{"compound": "a free-standing (001) film of 7 cation layers cut from polar orthorhombic (Pca21) Hf0.5Zr0.5O2", "system": "polar axis c, Hf and Zr in alternate planes, bare, faces named by its polarization as cut", "method": "LDA on r2SCAN+rVV10 geometries", "remark": "not checked against measurements; the film left that phase as it relaxed, and what it became depends on the search", "surface excess energy per unit area relative to the parent crystal, averaged over both sides [J/m²]": 1.727, "total energy relative to the bulk m-phase (P21/c) [meV per cation]": 451.0, "vacuum level of the positively polarized surface relative to the negatively polarized surface [eV]": 0.07}
{"compound": "freestanding HfO₂ membrane with (001) faces and 4 cation layers, derived from the tetragonal P42/nmc polymorph", "system": "3.6 × 3.6 × 5.2 Å cell setting, bare surfaces, lateral lattice parameters relaxed, areas from the unrelaxed slab", "method": "HSE06 on r2SCAN+rVV10 geometries", "remark": "not checked against measurements; the film left that phase as it relaxed, and what it became depends on the search", "surface excess energy per unit area relative to the parent crystal, averaged over both sides [J/m²]": 0.654, "total energy relative to the bulk m-phase (P21/c) [meV per cation]": 414.1}
{"compound": "isolated GaN(0001) slab of 6 cation planes built from the P6_3mc wurtzite phase", "system": "2×2 cell (35 Å²), adsorbed ion pairs at 2 per cell, F⁻ on the positive face, H⁺ on the negative face", "method": "LDA on r2SCAN+rVV10 geometries", "remark": "not checked against measurements; unsure, as the film's gap is nearly or fully closed in r2SCAN+rVV10; includes the effect of the field from its faces' net charge", "surface excess energy per unit area relative to the parent crystal and gaseous HF at 0 K, averaged over both sides [J/m²]": 0.934, "0 K formation energy E_form relative to wurtzite bulk (P63mc) and HF(g) [meV per cation]": 170.6, "total-energy change per pair of compensating surface charges, relative to the bare film, with HF consumed (negative if favored) [eV]": -5.019}